DFT results

Measurements on Cu2ZnSiS4 (Pmn21) find a smallest direct gap of 3.32 eV (wurtz-stannite, 300 K). At the B3LYP level, wurtzite-stannite Cu2ZnSiS4 shows a computed smallest direct gap of 3.022 eV. At the DFT (PBEsol) level, Zn5CdS4Se2 (P3m1, #156) (remark: doubtful) shows a static permittivity of 10.